* α-cristobalite SiO₂(101) with an F coverage of 4.9 nm⁻², ligand transfer F* + TiBr4 → Br* + TiFBr3, which hands Br to a top Si atom (originally bonded to 3 O and 1 F), simulation cell with a 1.63 nm² cross-section parallel to the surface: r2SCAN+rVV10 Br-Si separation at the saddle point (bond formed in the reaction) 2.32 Å, Ti-F separation at the saddle point (bond formed in the reaction) 1.90 Å, titanium-bromine distance in the transition-state geometry, for the bond that breaks 2.73 Å, fluorine-silicon distance in the transition-state geometry, for the bond that breaks 2.02 Å, lower bound on the imaginary frequency of the first-order saddle point 52 cm⁻¹